DFT (LDA) predicts that SrMg4Ti in P-6m2 (remark: doubtful) has an electronic density of states near the Fermi level (within about 0.4 eV) of 0.943 states/eV per atom and a maximum local spin moment of 0.713 Bohr magnetons.

PET-OMAD-S (machine-learned potential) gives NbWAl6 in P4/mmm a formation enthalpy of -0.28 eV/atom.

SCAN predicts that orthorhombic Pb2SeTe in Pmc21, #26 (remark: doubtful: it includes the strain energy of another functional's geometry) has a formation enthalpy of -0.42 eV/atom.

PBE+rVV10L gives ZrMoP2 in Imm2 an electronic density of states near the Fermi level (within about 0.2 eV) of 0.282 states/eV per atom and an average vF of 2.606 10⁵ m/s.